Computed values

[r²SCAN+rVV10] Sr2SnSe4 [P21/m]: V/N = 29.8 Å3/atom
[DFT-r2SCAN] MgNNi2Rh [P4/mmm]: V/N = 11.6 Å3/atom
[DFT-r2SCAN] CrFe3Ti4 [P4/mmm]: V/N = 13.1 Å3/atom
[DFT-r2SCAN] Mg4PtRhSi2 [P-6m2]: V/N = 16.8 Å3/atom
[r²SCAN+rVV10] C26H28CoN2O10 [P-1]: V/N = 8.6 Å3/atom
[DFT-r2SCAN] Al5Ba2Zn [Cmcm]: V/N = 25.1 Å3/atom
[DFT-r2SCAN] Cr2OSe [P2_1/m]: V/N = 15.3 Å3/atom
[r²SCAN+rVV10] AgAuBr6Rb2 [I4/mmm]: V/N = 31.9 Å3/atom
[DFT-r2SCAN] BNb4Zn [P4/mcc]: V/N = 15.3 Å3/atom
[r²SCAN+rVV10] Al3Cl12Y [P3_112]: V/N = 29.6 Å3/atom
[DFT-r2SCAN] CaIn3Pd4Sr2 [P-4m2]: V/N = 24.5 Å3/atom
[DFT-r2SCAN] Hf2Ni3Zn2 [R-3m]: V/N = 14.9 Å3/atom